Relaxed structures from a DFT study of the reaction AsH2C(CH3)3(g) + CH3* → AsHC(CH3)3* + CH4(g) (exchange with a surface group; the molecule's H atom bonds to the surface group's C atom, and the rest of the molecule stays on the surface) at a surface In atom on otherwise clean InP(111)A-2×2

They can include metastable forms and reference structures, such as a clean host or a free molecule. Learned potentials proposed many of the starting structures, and made any amorphous part.

A slab (AsC5H24In45P48), relaxed in r2SCAN+rVV10 with the first 33 atoms held:
123
Lattice="14.4172 0 0 7.2086 12.4857 0 0 0 30" pbc="T T F"
H 7.209 0 6
H 3.604 2.081 6
H 10.813 2.081 6
H 14.417 4.162 6
H 3.604 6.243 6
H 10.813 6.243 6
H 7.209 8.324 6
H 10.813 10.405 6
H 18.022 10.405 6
P 0 0 7.43
P 7.209 0 7.43
P 3.604 2.081 7.43
P 10.813 2.081 7.43
P 7.209 4.162 7.43
P 14.417 4.162 7.43
P 3.604 6.243 7.43
P 10.813 6.243 7.43
P 7.209 8.324 7.43
P 14.417 8.324 7.43
P 10.813 10.405 7.43
P 18.022 10.405 7.43
In 2.403 0 8.28
In 9.611 0 8.28
In 6.007 2.081 8.28
In 13.216 2.081 8.28
In 2.403 4.162 8.28
In 9.611 4.162 8.28
In 6.007 6.243 8.28
In 13.216 6.243 8.28
In 9.611 8.324 8.28
In 16.82 8.324 8.28
In 6.007 10.405 8.28
In 13.216 10.405 8.28
P 9.61 -0.001 10.8
P 5.97 2.032 10.834
P 13.187 2.132 10.833
P 2.404 4.162 10.8
P 9.671 4.163 10.834
P 13.191 6.202 10.83
P 5.979 6.291 10.835
P 9.614 8.321 10.799
P 16.88 8.327 10.836
P 5.982 10.349 10.834
P 13.184 10.451 10.837
P 9.67 12.482 10.835
In 1.191 2.059 11.626
In 8.391 2.102 11.617
In 4.827 4.164 11.643
In 8.399 6.223 11.634
In 15.61 6.263 11.629
In 12.035 8.322 11.65
In 8.402 10.419 11.631
In 15.604 10.385 11.635
In 19.249 12.481 11.619
In 12.022 4.174 11.803
In 4.807 8.32 11.816
In 12.015 12.482 11.815
P 8.396 2.074 14.174
P 15.623 2.094 14.181
P 4.809 4.163 14.199
P 15.627 6.239 14.184
P 8.428 6.251 14.185
P 11.985 8.284 14.202
P 8.42 10.383 14.191
P 15.612 10.409 14.193
P 19.216 12.477 14.178
P 12.034 4.184 14.325
P 4.809 8.32 14.343
P 12.01 12.479 14.342
In 10.794 2.075 15.003
In 7.233 4.177 15.032
In 14.397 8.313 15.013
In 7.219 12.48 14.985
In 7.248 0.003 15.132
In 3.582 2.121 15.124
In 14.468 4.173 15.138
In 3.579 6.201 15.137
In 7.258 8.307 15.137
In 10.802 10.344 15.129
In 17.993 10.437 15.115
In 10.773 6.238 15.215
P 10.845 2.228 17.567
P 7.185 4.176 17.605
P 14.408 8.33 17.606
P 7.248 12.42 17.603
P 7.487 0.047 17.722
P 3.422 2.352 17.712
P 14.787 4.206 17.7
P 17.843 6.015 17.727
P 10.665 6.507 17.725
P 7.508 8.297 17.73
P 10.688 10.144 17.722
P 17.882 10.674 17.707
In 5.888 1.972 17.8
In 13.346 2.199 17.802
In 5.892 6.381 17.799
In 16.969 8.349 17.785
In 5.907 10.2 17.785
In 13.152 10.572 17.781
In 9.839 12.48 17.777
H 10.394 0.969 18.039
In 13.108 6.079 17.996
In 9.622 4.344 18.537
H 12.312 9.06 20.218
C 9.499 3.968 20.684
H 10.542 7.363 20.659
H 9.06 2.983 20.848
As 13.323 6.294 20.853
H 10.493 3.989 21.134
H 8.874 4.722 21.164
C 12.653 9.025 21.255
H 13.723 9.243 21.285
H 14.717 6.534 21.385
H 13.036 5.085 21.714
C 10.835 7.364 21.713
H 12.132 9.817 21.802
C 12.319 7.675 21.884
H 10.571 6.398 22.147
H 10.247 8.134 22.222
C 12.728 7.637 23.35
H 13.791 7.848 23.482
H 12.511 6.668 23.804
H 12.164 8.397 23.901

A slab (AsC5H24In45P48), relaxed in r2SCAN+rVV10 with the first 33 atoms held:
123
Lattice="14.4172 0 0 7.2086 12.4857 0 0 0 30" pbc="T T F"
H 7.209 0 6
H 3.604 2.081 6
H 10.813 2.081 6
H 14.417 4.162 6
H 3.604 6.243 6
H 10.813 6.243 6
H 7.209 8.324 6
H 10.813 10.405 6
H 18.022 10.405 6
P 0 0 7.43
P 7.209 0 7.43
P 3.604 2.081 7.43
P 10.813 2.081 7.43
P 7.209 4.162 7.43
P 14.417 4.162 7.43
P 3.604 6.243 7.43
P 10.813 6.243 7.43
P 7.209 8.324 7.43
P 14.417 8.324 7.43
P 10.813 10.405 7.43
P 18.022 10.405 7.43
In 2.403 0 8.28
In 9.611 0 8.28
In 6.007 2.081 8.28
In 13.216 2.081 8.28
In 2.403 4.162 8.28
In 9.611 4.162 8.28
In 6.007 6.243 8.28
In 13.216 6.243 8.28
In 9.611 8.324 8.28
In 16.82 8.324 8.28
In 6.007 10.405 8.28
In 13.216 10.405 8.28
P 9.609 -0.001 10.8
P 5.969 2.031 10.834
P 13.186 2.132 10.834
P 2.403 4.163 10.8
P 9.67 4.162 10.834
P 13.189 6.203 10.83
P 5.977 6.29 10.835
P 9.614 8.321 10.799
P 16.878 8.328 10.836
P 5.982 10.351 10.834
P 13.183 10.452 10.837
P 9.67 12.483 10.835
In 1.191 2.06 11.626
In 8.39 2.102 11.618
In 4.826 4.163 11.642
In 8.397 6.223 11.633
In 15.608 6.265 11.628
In 8.403 10.419 11.632
In 15.602 10.386 11.636
In 19.248 12.481 11.62
In 12.034 8.323 11.652
In 12.02 4.174 11.802
In 4.807 8.322 11.813
In 12.014 12.483 11.818
P 8.394 2.072 14.174
P 15.622 2.095 14.182
P 4.808 4.16 14.198
P 15.627 6.243 14.183
P 8.426 6.251 14.183
P 11.984 8.284 14.204
P 8.424 10.384 14.192
P 15.609 10.41 14.194
P 19.216 12.477 14.179
P 12.029 4.185 14.323
P 4.808 8.323 14.34
P 12.006 12.482 14.345
In 10.793 2.075 15.003
In 7.233 4.176 15.032
In 14.395 8.314 15.017
In 7.22 12.48 14.985
In 7.244 0.002 15.136
In 3.578 2.123 15.13
In 14.465 4.177 15.129
In 3.582 6.202 15.128
In 7.258 8.309 15.133
In 10.805 10.344 15.136
In 17.991 10.439 15.114
In 10.769 6.238 15.217
P 10.843 2.227 17.568
P 7.187 4.172 17.604
P 14.411 8.325 17.613
P 7.251 12.418 17.603
P 7.484 0.043 17.723
P 3.421 2.35 17.722
P 14.773 4.21 17.689
P 17.854 6.018 17.714
P 10.652 6.514 17.725
P 7.511 8.3 17.724
P 10.688 10.135 17.73
P 17.882 10.676 17.707
In 5.887 1.969 17.805
In 13.344 2.194 17.797
In 5.902 6.38 17.792
In 16.974 8.351 17.784
In 5.907 10.199 17.782
In 13.15 10.563 17.795
In 9.844 12.474 17.783
H 10.393 0.966 18.036
In 13.093 6.083 17.997
In 9.622 4.346 18.54
H 16.164 6.281 20.228
H 15.194 4.031 20.639
C 9.512 3.985 20.688
H 8.868 3.126 20.88
As 13.229 6.314 20.853
H 10.507 3.77 21.083
H 9.107 4.859 21.2
C 16.023 6.542 21.28
H 15.895 7.625 21.361
H 13.042 7.718 21.379
C 15.032 4.28 21.691
H 12.153 5.681 21.703
H 16.943 6.273 21.809
C 14.848 5.782 21.887
H 14.171 3.715 22.06
H 15.912 3.948 22.25
C 14.667 6.127 23.359
H 14.524 7.199 23.508
H 13.816 5.603 23.797
H 15.564 5.83 23.913

A slab (AsC5H24In45P48), relaxed in r2SCAN+rVV10 with the first 33 atoms held:
123
Lattice="14.4172 0 0 7.2086 12.4857 0 0 0 30" pbc="T T F"
H 7.209 0 6
H 3.604 2.081 6
H 10.813 2.081 6
H 14.417 4.162 6
H 3.604 6.243 6
H 10.813 6.243 6
H 7.209 8.324 6
H 10.813 10.405 6
H 18.022 10.405 6
P 0 0 7.43
P 7.209 0 7.43
P 3.604 2.081 7.43
P 10.813 2.081 7.43
P 7.209 4.162 7.43
P 14.417 4.162 7.43
P 3.604 6.243 7.43
P 10.813 6.243 7.43
P 7.209 8.324 7.43
P 14.417 8.324 7.43
P 10.813 10.405 7.43
P 18.022 10.405 7.43
In 2.403 0 8.28
In 9.611 0 8.28
In 6.007 2.081 8.28
In 13.216 2.081 8.28
In 2.403 4.162 8.28
In 9.611 4.162 8.28
In 6.007 6.243 8.28
In 13.216 6.243 8.28
In 9.611 8.324 8.28
In 16.82 8.324 8.28
In 6.007 10.405 8.28
In 13.216 10.405 8.28
P 9.608 -0.001 10.8
P 5.969 2.03 10.832
P 13.184 2.131 10.835
P 2.404 4.16 10.799
P 9.67 4.162 10.835
P 13.189 6.202 10.83
P 5.981 6.29 10.837
P 9.612 8.322 10.799
P 16.878 8.327 10.836
P 5.979 10.35 10.832
P 13.183 10.451 10.837
P 9.669 12.482 10.835
In 1.189 2.058 11.625
In 8.389 2.101 11.619
In 4.828 4.162 11.64
In 8.402 6.223 11.637
In 15.609 6.262 11.624
In 12.032 8.323 11.649
In 8.398 10.42 11.632
In 15.602 10.386 11.636
In 19.246 12.479 11.621
In 12.02 4.174 11.803
In 4.806 8.32 11.814
In 12.014 12.482 11.819
P 1.206 2.085 14.184
P 8.389 2.062 14.172
P 4.811 4.16 14.194
P 15.628 6.24 14.177
P 8.425 6.251 14.193
P 11.982 8.291 14.2
P 8.425 10.382 14.187
P 15.608 10.414 14.195
P 19.211 12.475 14.181
P 12.03 4.187 14.328
P 4.806 8.321 14.341
P 12.006 12.481 14.343
In 10.785 2.074 14.997
In 7.235 4.167 15.03
In 14.396 8.319 15.004
In 7.214 12.469 14.985
In 3.584 2.122 15.127
In 14.475 4.168 15.118
In 3.582 6.198 15.128
In 7.255 8.314 15.135
In 10.807 10.35 15.146
In 17.987 10.434 15.121
In 10.77 6.25 15.214
In 14.443 12.481 15.156
P 10.836 2.221 17.563
P 7.186 4.167 17.602
P 14.41 8.298 17.594
P 7.241 12.411 17.604
P 7.476 0.037 17.724
P 3.418 2.343 17.715
P 14.784 4.197 17.704
P 17.849 5.99 17.715
P 7.504 8.291 17.727
P 10.669 10.133 17.712
P 17.87 10.65 17.716
In 5.887 1.964 17.797
In 13.335 2.186 17.796
In 13.107 6.057 17.816
In 5.894 6.372 17.791
P 10.675 6.507 17.752
In 16.969 8.317 17.781
In 5.9 10.19 17.788
In 9.836 12.467 17.768
H 10.383 0.963 18.034
In 13.149 10.534 17.967
In 9.618 4.33 18.543
H 4.441 0.297 20.326
C 9.51 4.023 20.698
As 13.139 10.219 20.817
H 6.915 0.529 20.873
H 9.019 3.072 20.91
H 10.514 4.009 21.125
H 8.941 4.832 21.159
H 12.108 9.227 21.301
H 10.599 11.752 21.314
C 11.45 12.437 21.344
H 14.298 9.658 21.61
C 6.67 0.25 21.901
H 3.952 0.825 21.936
C 12.685 11.785 21.962
H 14.769 12.295 22.353
H 6.433 1.165 22.452
H 11.558 10.662 23.446
C 12.409 11.343 23.393
H 13.274 10.847 23.835
H 12.176 12.22 24.006

A slab (AsC5H24In45P48), relaxed in r2SCAN+rVV10 with the first 33 atoms held:
123
Lattice="14.4172 0 0 7.2086 12.4857 0 0 0 30" pbc="T T F"
H 7.209 0 6
H 3.604 2.081 6
H 10.813 2.081 6
H 14.417 4.162 6
H 3.604 6.243 6
H 10.813 6.243 6
H 7.209 8.324 6
H 10.813 10.405 6
H 18.022 10.405 6
P 0 0 7.43
P 7.209 0 7.43
P 3.604 2.081 7.43
P 10.813 2.081 7.43
P 7.209 4.162 7.43
P 14.417 4.162 7.43
P 3.604 6.243 7.43
P 10.813 6.243 7.43
P 7.209 8.324 7.43
P 14.417 8.324 7.43
P 10.813 10.405 7.43
P 18.022 10.405 7.43
In 2.403 0 8.28
In 9.611 0 8.28
In 6.007 2.081 8.28
In 13.216 2.081 8.28
In 2.403 4.162 8.28
In 9.611 4.162 8.28
In 6.007 6.243 8.28
In 13.216 6.243 8.28
In 9.611 8.324 8.28
In 16.82 8.324 8.28
In 6.007 10.405 8.28
In 13.216 10.405 8.28
P 2.46 0 10.837
P 9.61 0 10.799
P 5.968 2.033 10.832
P 13.186 2.133 10.835
P 2.403 4.163 10.8
P 9.671 4.161 10.835
P 13.191 6.204 10.829
P 5.981 6.291 10.837
P 9.613 8.322 10.798
P 16.879 8.328 10.835
P 5.981 10.351 10.833
P 13.184 10.453 10.837
In 1.19 2.063 11.632
In 8.388 2.101 11.617
In 4.826 4.164 11.642
In 8.403 6.223 11.635
In 15.609 6.265 11.628
In 12.034 8.324 11.646
In 8.401 10.421 11.632
In 15.604 10.387 11.634
In 19.248 12.482 11.621
In 12.022 4.176 11.802
In 4.807 8.322 11.813
In 12.014 12.484 11.817
P 8.396 2.069 14.17
P 15.623 2.094 14.189
P 4.805 4.161 14.197
P 8.426 6.248 14.19
P 15.622 6.233 14.18
P 11.985 8.289 14.198
P 8.418 10.387 14.188
P 15.614 10.413 14.194
P 19.214 12.48 14.178
P 12.034 4.191 14.324
P 4.808 8.321 14.34
P 12.009 12.482 14.345
In 10.796 2.081 15.001
In 7.23 4.168 15.029
In 14.401 8.315 15
In 7.213 12.484 14.994
In 7.247 0.003 15.138
In 3.58 2.122 15.133
In 14.466 4.164 15.149
In 17.992 6.202 15.128
In 7.258 8.311 15.131
In 10.799 10.348 15.127
In 17.996 10.439 15.116
In 10.77 6.246 15.213
P 10.838 2.24 17.546
P 7.179 4.165 17.598
P 14.405 8.317 17.605
P 7.244 12.413 17.589
P 7.475 0.029 17.73
P 3.415 2.336 17.726
P 14.771 4.21 17.71
P 17.841 6.002 17.717
P 10.667 6.521 17.747
P 7.51 8.279 17.723
P 10.677 10.125 17.719
P 17.891 10.659 17.711
In 5.883 1.962 17.807
In 13.099 6.065 17.819
In 5.887 6.371 17.788
In 16.971 8.335 17.78
In 5.922 10.189 17.777
In 13.136 10.552 17.789
In 9.83 12.462 17.776
H 10.31 1.014 18.023
In 13.329 2.182 18.01
In 9.618 4.333 18.52
H 11.022 0.084 20.153
H 20.528 11.563 20.585
C 9.43 4.085 20.683
As 13.251 2.033 20.829
H 8.821 3.208 20.904
H 8.943 4.969 21.099
C 10.957 0.395 21.198
H 10.365 1.312 21.248
H 10.407 3.975 21.156
H 14.586 2.055 21.534
H 12.675 3.245 21.518
C 20.388 11.799 21.643
H 17.621 12.1 21.739
C 12.336 0.571 21.829
H 19.878 10.951 22.111
H 6.956 11.895 22.104
C 12.224 0.942 23.302
H 11.607 1.831 23.445
H 11.753 0.117 23.845
H 13.202 1.123 23.751

A slab (AsC5H24In45P48), relaxed in r2SCAN+rVV10 with the first 33 atoms held:
123
Lattice="14.4172 0 0 7.2086 12.4857 0 0 0 30" pbc="T T F"
H 7.209 0 6
H 3.604 2.081 6
H 10.813 2.081 6
H 14.417 4.162 6
H 3.604 6.243 6
H 10.813 6.243 6
H 7.209 8.324 6
H 10.813 10.405 6
H 18.022 10.405 6
P 0 0 7.43
P 7.209 0 7.43
P 3.604 2.081 7.43
P 10.813 2.081 7.43
P 7.209 4.162 7.43
P 14.417 4.162 7.43
P 3.604 6.243 7.43
P 10.813 6.243 7.43
P 7.209 8.324 7.43
P 14.417 8.324 7.43
P 10.813 10.405 7.43
P 18.022 10.405 7.43
In 2.403 0 8.28
In 9.611 0 8.28
In 6.007 2.081 8.28
In 13.216 2.081 8.28
In 2.403 4.162 8.28
In 9.611 4.162 8.28
In 6.007 6.243 8.28
In 13.216 6.243 8.28
In 9.611 8.324 8.28
In 16.82 8.324 8.28
In 6.007 10.405 8.28
In 13.216 10.405 8.28
P 9.61 0 10.8
P 5.968 2.031 10.833
P 13.186 2.131 10.834
P 2.405 4.162 10.8
P 9.67 4.161 10.834
P 13.192 6.201 10.829
P 5.98 6.29 10.838
P 9.613 8.32 10.799
P 16.88 8.328 10.835
P 5.982 10.348 10.833
P 13.185 10.452 10.837
P 9.668 12.483 10.836
In 1.19 2.061 11.628
In 8.387 2.101 11.618
In 4.828 4.163 11.646
In 8.401 6.221 11.636
In 15.611 6.264 11.627
In 12.035 8.322 11.644
In 8.401 10.418 11.633
In 15.605 10.386 11.633
In 19.249 12.479 11.62
In 12.021 4.174 11.802
In 4.807 8.32 11.816
In 12.013 12.483 11.816
P 1.207 2.091 14.185
P 8.394 2.069 14.171
P 4.811 4.161 14.203
P 8.423 6.249 14.192
P 15.624 6.232 14.18
P 11.988 8.289 14.196
P 8.417 10.386 14.19
P 15.617 10.413 14.193
P 19.217 12.474 14.177
P 12.028 4.184 14.324
P 4.805 8.318 14.344
P 12.007 12.479 14.343
In 10.793 2.069 15.001
In 7.235 4.168 15.041
In 14.404 8.316 14.998
In 7.215 12.483 14.997
In 7.244 0.002 15.134
In 3.582 2.121 15.129
In 14.463 4.16 15.134
In 17.993 6.198 15.134
In 7.255 8.312 15.136
In 10.798 10.344 15.128
In 17.997 10.438 15.122
In 10.769 6.246 15.206
P 10.835 2.236 17.545
P 7.19 4.17 17.616
P 14.411 8.322 17.604
P 7.247 12.424 17.593
P 7.477 0.03 17.723
P 3.422 2.337 17.72
P 14.76 4.215 17.691
P 17.845 6.003 17.725
P 10.665 6.532 17.738
P 7.508 8.289 17.726
P 10.678 10.127 17.72
P 17.89 10.665 17.715
In 5.89 1.965 17.807
In 13.095 6.08 17.803
In 5.892 6.375 17.797
In 16.978 8.338 17.783
In 5.922 10.203 17.789
In 13.137 10.556 17.786
In 9.832 12.463 17.778
In 13.317 2.187 18.012
H 10.323 1.017 18.056
In 9.638 4.338 18.525
H 16.021 3.113 20.292
H 14.202 4.817 20.609
C 9.586 4.084 20.694
As 13.293 1.965 20.846
H 9.249 3.079 20.953
H 10.583 4.247 21.108
H 8.906 4.815 21.133
C 15.942 2.848 21.349
H 13.655 0.604 21.39
H 1.825 1.804 21.472
H 12.02 2.143 21.638
C 14.126 4.553 21.666
C 14.541 3.103 21.901
H 2.244 3.465 21.898
H 13.107 4.748 22.009
H 14.798 5.214 22.221
C 14.452 2.741 23.378
H 14.734 1.702 23.558
H 13.447 2.899 23.773
H 15.139 3.377 23.945

A slab (AsC5H24In45P48), relaxed in r2SCAN+rVV10 with the first 33 atoms held:
123
Lattice="14.4172 0 0 7.2086 12.4857 0 0 0 30" pbc="T T F"
H 7.209 0 6
H 3.604 2.081 6
H 10.813 2.081 6
H 14.417 4.162 6
H 3.604 6.243 6
H 10.813 6.243 6
H 7.209 8.324 6
H 10.813 10.405 6
H 18.022 10.405 6
P 0 0 7.43
P 7.209 0 7.43
P 3.604 2.081 7.43
P 10.813 2.081 7.43
P 7.209 4.162 7.43
P 14.417 4.162 7.43
P 3.604 6.243 7.43
P 10.813 6.243 7.43
P 7.209 8.324 7.43
P 14.417 8.324 7.43
P 10.813 10.405 7.43
P 18.022 10.405 7.43
In 2.403 0 8.28
In 9.611 0 8.28
In 6.007 2.081 8.28
In 13.216 2.081 8.28
In 2.403 4.162 8.28
In 9.611 4.162 8.28
In 6.007 6.243 8.28
In 13.216 6.243 8.28
In 9.611 8.324 8.28
In 16.82 8.324 8.28
In 6.007 10.405 8.28
In 13.216 10.405 8.28
P 2.459 -0.001 10.837
P 9.61 -0.001 10.799
P 5.968 2.032 10.832
P 13.186 2.132 10.834
P 2.404 4.163 10.8
P 9.672 4.16 10.835
P 13.191 6.201 10.83
P 5.981 6.29 10.837
P 9.613 8.321 10.798
P 16.879 8.326 10.836
P 5.981 10.35 10.833
P 13.184 10.453 10.836
In 1.19 2.063 11.63
In 8.388 2.1 11.617
In 4.827 4.163 11.643
In 8.403 6.22 11.634
In 15.609 6.263 11.631
In 12.035 8.323 11.644
In 8.402 10.419 11.632
In 15.604 10.385 11.632
In 19.248 12.481 11.619
In 12.023 4.174 11.806
In 4.807 8.321 11.813
In 12.013 12.484 11.817
P 8.395 2.068 14.172
P 15.624 2.094 14.188
P 4.808 4.161 14.2
P 8.427 6.245 14.189
P 15.621 6.229 14.185
P 11.987 8.29 14.195
P 8.417 10.386 14.187
P 15.613 10.411 14.191
P 19.215 12.478 14.176
P 12.034 4.186 14.328
P 4.808 8.319 14.34
P 12.008 12.48 14.344
In 0.006 -0.001 14.992
In 10.794 2.075 15.002
In 7.232 4.167 15.034
In 14.402 8.314 15.001
In 7.246 0 15.136
In 3.582 2.121 15.131
In 17.993 6.201 15.13
In 7.259 8.307 15.129
In 10.798 10.346 15.127
In 17.994 10.438 15.113
In 14.466 4.159 15.157
In 10.773 6.247 15.207
P 10.828 2.237 17.549
P 7.182 4.166 17.606
P 14.407 8.318 17.606
P 7.243 12.417 17.585
P 7.475 0.026 17.727
P 3.418 2.338 17.722
P 14.764 4.204 17.722
P 17.84 6.004 17.719
P 10.669 6.53 17.738
P 7.514 8.275 17.72
P 10.674 10.128 17.719
P 17.897 10.66 17.704
In 5.885 1.96 17.806
In 13.098 6.067 17.821
In 5.887 6.37 17.789
In 16.973 8.339 17.781
In 5.931 10.188 17.764
In 13.134 10.551 17.788
In 9.828 12.465 17.774
H 10.305 1.013 18.038
In 13.313 2.18 18.017
In 9.624 4.344 18.517
H 19.559 11.604 20.187
H 10.564 0.8 20.695
C 9.529 4.108 20.686
As 13.345 1.898 20.843
H 9.015 3.182 20.944
H 10.536 4.089 21.108
H 8.988 4.951 21.117
H 20.997 11.429 21.218
C 19.923 11.634 21.216
H 14.753 1.662 21.336
C 10.886 0.78 21.739
H 13.061 3.098 21.716
H 19.424 10.828 21.764
C 12.378 0.486 21.868
H 10.619 1.733 22.198
H 17.53 12.477 22.244
C 12.819 0.515 23.325
H 13.884 0.305 23.43
H 12.609 1.478 23.793
H 19.479 12.232 23.881

A slab (AsC4H20In45P48), relaxed in r2SCAN+rVV10 with the first 33 atoms held:
118
Lattice="14.4172 0 0 7.2086 12.4857 0 0 0 30" pbc="T T F"
H 7.209 0 6
H 3.604 2.081 6
H 10.813 2.081 6
H 14.417 4.162 6
H 3.604 6.243 6
H 10.813 6.243 6
H 7.209 8.324 6
H 10.813 10.405 6
H 18.022 10.405 6
P 0 0 7.43
P 7.209 0 7.43
P 3.604 2.081 7.43
P 10.813 2.081 7.43
P 7.209 4.162 7.43
P 14.417 4.162 7.43
P 3.604 6.243 7.43
P 10.813 6.243 7.43
P 7.209 8.324 7.43
P 14.417 8.324 7.43
P 10.813 10.405 7.43
P 18.022 10.405 7.43
In 2.403 0 8.28
In 9.611 0 8.28
In 6.007 2.081 8.28
In 13.216 2.081 8.28
In 2.403 4.162 8.28
In 9.611 4.162 8.28
In 6.007 6.243 8.28
In 13.216 6.243 8.28
In 9.611 8.324 8.28
In 16.82 8.324 8.28
In 6.007 10.405 8.28
In 13.216 10.405 8.28
P 5.972 2.028 10.832
P 13.188 2.129 10.835
P 2.402 4.161 10.8
P 9.671 4.16 10.834
P 13.196 6.2 10.83
P 5.979 6.287 10.836
P 9.613 8.323 10.801
P 16.88 8.319 10.836
P 5.987 10.343 10.832
P 13.19 10.455 10.835
P 9.667 12.484 10.836
P 16.822 12.482 10.799
In 1.19 2.062 11.635
In 8.392 2.098 11.618
In 4.824 4.158 11.635
In 8.401 6.22 11.631
In 15.612 6.259 11.648
In 12.039 8.324 11.628
In 8.404 10.422 11.646
In 15.611 10.38 11.634
In 19.254 12.473 11.615
In 12.023 4.173 11.799
In 4.807 8.318 11.815
In 12.012 12.483 11.815
P 8.399 2.064 14.175
P 15.625 2.095 14.189
P 4.786 4.158 14.195
P 15.606 6.198 14.2
P 8.419 6.251 14.19
P 12.009 8.33 14.184
P 8.407 10.405 14.202
P 15.63 10.4 14.193
P 19.223 12.462 14.17
P 12.028 4.189 14.321
P 4.807 8.311 14.339
P 12.013 12.482 14.341
In 14.414 0.028 15.035
In 10.814 2.058 14.981
In 7.203 4.162 14.996
In 14.424 8.301 15.009
In 3.577 2.111 15.143
In 17.981 6.201 15.139
In 10.797 6.293 15.133
In 7.252 8.323 15.134
In 10.788 10.364 15.139
In 18.008 10.43 15.137
In 14.459 12.469 15.124
In 14.444 4.12 15.206
P 10.921 2.167 17.539
P 7.143 4.154 17.612
P 14.417 8.302 17.613
P 7.225 12.464 17.607
P 3.439 2.322 17.732
P 14.735 4.152 17.735
P 17.858 5.983 17.726
P 10.688 6.576 17.716
P 7.536 8.291 17.72
P 10.691 10.132 17.724
P 17.917 10.644 17.719
P 14.72 12.48 17.715
In 5.889 1.883 17.801
In 9.664 4.32 17.823
In 13.137 6.036 17.839
In 5.89 6.423 17.794
In 16.988 8.323 17.801
In 5.968 10.23 17.818
In 13.151 10.534 17.795
In 9.788 12.455 17.811
H 10.048 1.151 18.004
In 13.352 2.162 18.538
H 11.01 0.203 20.039
H 20.617 11.908 20.328
C 10.932 0.349 21.119
As 12.913 2.435 21.112
H 10.226 1.164 21.303
C 20.476 11.99 21.409
H 14.378 2.236 21.475
H 17.707 11.92 21.54
C 12.291 0.62 21.754
H 20.093 11.03 21.779
H 7.039 12.157 21.859
C 12.151 0.732 23.271
H 11.44 1.512 23.55
H 13.107 0.96 23.746
H 18.998 12.267 23.682

A slab (AsC4H20In45P48), relaxed in r2SCAN+rVV10 with the first 33 atoms held:
118
Lattice="14.4172 0 0 7.2086 12.4857 0 0 0 30" pbc="T T F"
H 7.209 0 6
H 3.604 2.081 6
H 10.813 2.081 6
H 14.417 4.162 6
H 3.604 6.243 6
H 10.813 6.243 6
H 7.209 8.324 6
H 10.813 10.405 6
H 18.022 10.405 6
P 0 0 7.43
P 7.209 0 7.43
P 3.604 2.081 7.43
P 10.813 2.081 7.43
P 7.209 4.162 7.43
P 14.417 4.162 7.43
P 3.604 6.243 7.43
P 10.813 6.243 7.43
P 7.209 8.324 7.43
P 14.417 8.324 7.43
P 10.813 10.405 7.43
P 18.022 10.405 7.43
In 2.403 0 8.28
In 9.611 0 8.28
In 6.007 2.081 8.28
In 13.216 2.081 8.28
In 2.403 4.162 8.28
In 9.611 4.162 8.28
In 6.007 6.243 8.28
In 13.216 6.243 8.28
In 9.611 8.324 8.28
In 16.82 8.324 8.28
In 6.007 10.405 8.28
In 13.216 10.405 8.28
P 9.614 0.005 10.797
P 5.939 2.03 10.821
P 13.192 2.133 10.832
P 2.408 4.16 10.811
P 9.669 4.167 10.832
P 13.202 6.221 10.824
P 5.98 6.284 10.841
P 9.607 8.328 10.811
P 16.88 8.323 10.838
P 5.996 10.321 10.821
P 13.186 10.456 10.838
P 9.661 12.482 10.842
In 1.191 2.061 11.649
In 8.357 2.109 11.571
In 8.398 6.223 11.649
In 15.616 6.26 11.649
In 12.03 8.331 11.65
In 15.609 10.387 11.628
In 19.272 12.455 11.571
In 4.831 4.164 11.669
In 8.398 10.428 11.668
In 12.033 4.193 11.772
In 4.804 8.312 11.822
In 12.005 12.478 11.822
P 8.344 2.075 14.114
P 19.25 12.425 14.114
P 1.209 2.094 14.212
P 4.831 4.156 14.237
P 15.619 6.215 14.204
P 8.418 6.256 14.212
P 11.99 8.31 14.205
P 8.392 10.424 14.237
P 15.623 10.413 14.186
P 12.037 4.2 14.287
P 4.807 8.31 14.348
P 12.003 12.48 14.348
In 10.789 2.039 14.734
In 14.413 8.317 14.998
In 14.398 0.046 15.093
In 7.257 4.168 15.094
In 3.58 6.194 15.147
In 10.782 10.359 15.148
In 18.002 10.432 15.119
In 14.453 12.484 15.12
In 3.586 2.117 15.156
In 14.448 4.141 15.185
In 10.78 6.258 15.186
In 7.251 8.326 15.157
P 10.817 2.094 17.22
P 14.427 8.342 17.603
P 7.487 0.017 17.708
P 14.39 0.032 17.72
P 3.442 2.35 17.743
P 7.246 4.156 17.72
P 14.72 4.187 17.738
P 3.462 5.988 17.738
P 10.683 6.516 17.738
P 7.523 8.318 17.743
P 10.66 10.155 17.738
P 17.897 10.655 17.708
In 2.57 0.007 17.837
H 10.173 0.968 17.787
In 5.903 1.945 17.83
In 13.137 6.106 17.827
In 5.928 6.393 17.837
In 17.003 8.325 17.791
In 5.943 10.248 17.83
In 13.123 10.563 17.791
In 13.146 2.282 18.243
In 9.815 4.202 18.248
H 10.741 0.27 20.139
H 9.224 1.171 20.161
As 11.47 3.226 20.3
C 10.034 0.793 20.788
H 12.038 4.213 21.309
H 9.604 0.052 21.471
C 10.702 1.9 21.595
H 12.579 0.825 21.823
H 8.865 3.033 21.876
C 11.838 1.337 22.44
C 9.68 2.616 22.471
H 12.347 2.119 23.008
H 10.134 3.425 23.045
H 11.435 0.61 23.154
H 9.246 1.902 23.18
